DFT results

| crystal | system | functional | remark | result |
|---|---|---|---|---|
| OH-terminated amorphous SiO2 (4.1 OH nm⁻²) | reaction O-[C4H12NSi]* + Ru(acac)3 → O-Ru(acac)2* + [C4H12NSi]acac (Ru(acac)3 = tris(acetylacetonato)ruthenium) at a full inhibitor layer of bis(dimethylamino)dimethylsilane (bound by SiMe2(NMe2)2 + H* → SiC4H12N* + C2H7N; 2.1 per nm²), A = 1.45 nm² per cell | r2SCAN+rVV10 | not checked against measurements; a higher saddle may lie on the way; crowded by its periodic images; one patch of a glass that a learned potential made; the slab has a lower form | activation barrier (from the adsorbed state) 3.56 eV |
| Si0.5Ge0.5(100)-(2×1), with one F on each dimer atom | etch step (*Ge)SiF3 + *Ge-F → *Ge + *Ge + SiF4(g) (SiF4 leaving, with a neighbour's F; once the site has reacted with 2 F2), at a site where one Si atom starts bonded to F at 1.56, F at 1.59, F at 1.59, Ge at 2.36 Å, 1.22 nm² cell | r2SCAN+rVV10 | this method missed its lab check on barriers; one random arrangement of the alloy | activation barrier 0.60 eV; reverse barrier (from the adsorbed products) 1.32 eV |
| AlN(10-10), with one NH2 on each top Al and one H on each top N | reaction N-H* + ZnEt2 → N-ZnEt* + C2H6 (first ligand exchange), 0.93 nm² cell | ωB97M-V//r2SCAN+rVV10 | r2SCAN+rVV10 missed its lab check on barriers | activation barrier (from the adsorbed state) 0.71 eV; transition-state energy (relative to the separated reactants) -0.06 eV; reverse barrier (from the adsorbed products) 1.78 eV; overall barrier (largest rise from any state to a later one, desorption included) 0.71 eV |
| NH2/NH-terminated amorphous Si3N4 (4.3 NH2/nm², 4.3 NH/nm²) | reaction MoCl5 → MoCl5* (in which the surface's Si-N bond parts), A = 1.16 nm² per cell | optB88-vdW//r2SCAN+rVV10 | r2SCAN+rVV10 missed its lab check on barriers; includes a surface proton's move; its edge-sharing tetrahedra may be unusually reactive; one patch of a glass that a learned potential made; the slab has a lower form | activation barrier (from the adsorbed state) 1.38 eV |
| Si(110) slab with one H adsorbed on each Si atom of the top layer | reaction Si-H* + B2H6 → Si-B2H5* + H2, A = 1.25 nm² per cell | r2SCAN+rVV10 | this method missed its lab check on barriers; a lower path may exist | activation barrier (from the adsorbed state) 1.71 eV; transition-state energy (relative to the separated reactants) 1.53 eV |
| amorphous HfO2 with a surface OH concentration of 6.7 per nm² | reaction O-H* + ZrCp(NMe2)3 → O-Zr(C5H5)(NMe2)2* + HNMe2 (first ligand exchange), A = 1.19 nm² per surface cell | ωB97M-V//r2SCAN+rVV10 | r2SCAN+rVV10 missed its lab check on barriers; a barrierless path may exist; one patch of a glass that a learned potential made | activation barrier (from the adsorbed state) 0.24 eV; transition-state energy (relative to the separated reactants) -1.41 eV |
| clean Ru(0001) | reaction RuO4 → RuO4* (between the inhibitors) at a full inhibitor layer of butanethiol (bound by BuSH → C4H9S* + ½ H2; 5.7 per nm²), A = 1.57 nm² per cell | r2SCAN+rVV10 | not checked against measurements; the adsorbed precursor is ionized, so this holds only at about one per cell; the inhibitors move aside, over an unknown barrier; the top may be a constrained point on the way into the layer | activation barrier (from the adsorbed state) 1.39 eV |
| clean Mo(110) | reaction SiMe2(nBu)(NMe2) → SiMe2(nBu)* + NMe2* (SiMe2(nBu)(NMe2) = butyl(dimethylamino)dimethylsilane), A = 1.12 nm² per cell | rev-vdW-DF2//r2SCAN+rVV10 | r2SCAN+rVV10 missed its lab check on barriers; crowded by its periodic images | activation barrier (from the adsorbed state) 0.52 eV; transition-state energy (relative to the separated reactants) -0.88 eV |
| amorphous Si44N62H26 (a model of SiN:H at 20 at.% H concentration) | reaction Si-H + HF → Si-F + H2 of one molecule with one Si-H bond, at the bond with the lowest TS energy found | r2SCAN on r2SCAN+rVV10 geometries | barely checked against measurements; the glass is a bond-switching model; probably about 0.2 eV too low, to judge by coupled cluster on molecules | activation barrier (from the molecule's lowest state beside the bond) 1.30 eV |
| H-covered 4H-SiC(0001) | reaction SiH3(g) + H* → SiH4(g) (abstraction by a radical) at a surface Si atom, A = 0.98 nm² per surface cell | r2SCAN+rVV10 | this method missed its lab check on barriers; a barrierless path may exist | activation barrier (from the adsorbed state) 0.17 eV; transition-state energy (relative to the separated reactants) 0.03 eV; reverse barrier (from the adsorbed products) 0.22 eV; overall barrier (largest rise from any state to a later one, desorption included) 0.17 eV |
| bare Al2O3(0001) (α phase) | reaction Hf(NEtMe)4 → Hf(NEtMe)3* + NEtMe* (dissociative adsorption), A = 1.37 nm² per surface cell | ωB97M-V//r2SCAN+rVV10 | r2SCAN+rVV10 missed its lab check on barriers; the saddle may be that of another motion | activation barrier (from the adsorbed state) 0.59 eV; transition-state energy (relative to the separated reactants) -5.99 eV; reverse barrier 0.07 eV |